HSE predicts that the (100) surface of Nb6WRh [I4/mmm] (4.6 Å film) has a theoretical band gap of 0.00 eV.

r²SCAN+rVV10 gives Ag7Al [P-1, no. 2] a density of states within about 0.4 eV of the Fermi level of 0.261 states/eV per atom.

GGA-PBEsol predicts that MoP4TaW2 (11-20) [P-6m2, no. 187] (4.8 Å film) has a work function of 4.55 eV.

GGA-PBEsol predicts that C4NbTa2V (11-20) [R-3m, no. 166] (6.2 Å film) has a work function of 4.25 eV.

HSE gives Ag5Mg4Sn (110) [P4/mmm, no. 123] (4.8 Å film) a work function of 3.93 eV.

GGA-PBEsol gives a Li atom occupying a Ni lattice site (LiNi) in wolframite-type nickel tungstate (1 in 4) (remark: not the ground state; doubtful: two programs disagree under PBEsol) a substitution energy of -2.22 eV.

r²SCAN gives a Re atom occupying a Zr lattice site (ReZr) in ferroelectric orthorhombic zirconia (1 in 8) (remark: doubtful) a substitution energy of 7.76 eV.

HSE gives Ga4Se3Te3 (010) [Cm, no. 8] (8.1 Å film) a surface energy of 0.27 J/m².

r²SCAN+D4+SOC predicts that a neutral In-site vacancy (VIn) in GaIn6N7 [R-3, no. 148] (28-atom cell, from the pure elements) (remark: doubtful: it includes the strain energy of another functional's geometry) has a formation energy of 4.40 eV.

r²SCAN gives a Mo atom occupying a Sn lattice site (MoSn) in stannite CZTSe (1 in 5) a lattice constant a of 5.677 Å, a lattice constant c of 11.36 Å, a mean distance from the doped site to its 4 nearest neighbours of 2.454 Å and a change in volume per atom of -0.982 %.

SCAN+rVV10 predicts that Ir2Mo (101) [I4_1/amd, no. 141] (7.6 Å film) (remark: doubtful: it includes the strain energy of another functional's geometry) has a surface energy of 3.91 J/m².

PET-OMAD-S (machine-learned potential) gives Cd substituting for Sc in LaScTl2Se4 [P2/m] (1 in 4) a substitution energy of 3.37 eV.

SCAN predicts that a Zr atom occupying a Ru lattice site (ZrRu) in ruthenium dioxide [P4_2/mnm, no. 136] (12.5% Zr) has a density of states within about 0.4 eV of the Fermi level of 0.575 states/eV per atom.

MACE-MPA-0+D3(BJ) (machine-learned potential) gives H4LuO4Sc3Se4 [Cm, no. 8] a shear modulus (Hill average) of 32.40 GPa, a Young's modulus (Hill average) of 84.75 GPa, a highest zone-centre vibration of the computed cell of 3271 cm⁻¹, an energy of mixing from LuHOSe and ScHOSe in the P21/m structure of 1.678 meV/atom, a Poisson's ratio (Hill average) of 0.308 and a longitudinal speed of sound in a polycrystal of 4.814 km/s.

HISS gives AgLaZn2 (110) [Fm-3m, no. 225] (7.2 Å film) a density of states within about 0.2 eV of the Fermi level of 0.671 states/eV per atom.

HSE predicts that cubic lithium iodide (110) (6.3 Å film) has an electron affinity of 2.02 eV. When LiI (Fm-3m) is measured, the electron affinity is 1.4 eV.

r²SCAN+D3(BJ) predicts that Nb3Se8V [Imm2, no. 44] has a net magnetic moment of 0.31 μB per atom.

PET-OMAD-S+D3(BJ) (machine-learned potential) predicts that AsP3S2Te4 [Cm, no. 8] (remark: doubtful: it relaxed to a cell whose proportions differ from the given one's by over 8%) has a formation energy of -0.01 eV per atom.

r²SCAN predicts that a neutral Cs-site vacancy (VCs) in CsGdMnSe3 [Cmcm, no. 63] (36-atom cell, from the pure elements) (remark: not the ground state; doubtful: it includes the strain energy of another functional's geometry) has a formation energy of 3.43 eV.

HSE predicts that a neutral Si vacancy (site 3 of 3) in NbWSi3C5 [P3m1] (40-atom cell, from the pure elements) (remark: doubtful: it includes the strain energy of another functional's geometry) has a formation energy of 6.39 eV.

HISS gives P4Pd2Sr (100) [I4/mmm, no. 139] (13.8 Å film) (remark: doubtful) a theoretical smallest direct gap of 0.649 eV.

BLYP predicts that InLaOSe2 (101) [P4/nmm, no. 129] (7.8 Å film) has a theoretical band gap of 1.38 eV.

AM05 predicts that a Br atom occupying a Sb lattice site (BrSb) in aluminum antimonide [F-43m, no. 216] (1 in 16) (remark: doubtful) has a net spin moment of the cell of 0.254 μB and a largest spin moment on one atom of 0.007 μB.

HSE03 predicts that Al5Ni2 (001) [C2/c, no. 15] (16.5 Å film) has a density of states within about 0.2 eV of the Fermi level of 0.309 states/eV per atom.